Calculated properties

FePdOSe (Pm) / GGA-PBEsol / density of states within about 0.4 eV of the Fermi level 0.812 states/eV per atom